Calculated properties

isolated neutral Si–Os atom pair, in the lowest electronic state located | scalar-relativistic r²SCAN | E(HOMO) at a distance of 2 Å: -4.74 eV
isolated neutral Li–Si atom pair, in the lowest electronic state located | scalar-relativistic r²SCAN | E(HOMO) at a distance of 0.6 Å: -5.30 eV | E(HOMO) at a distance of 0.7 Å: -5.28 eV | E(HOMO) at a distance of 0.8 Å: -5.21 eV | E(HOMO) at a distance of 0.9 Å: -5.07 eV | E(HOMO) at a distance of 1 Å: -4.90 eV | E(HOMO) at a distance of 1.1 Å: -4.70 eV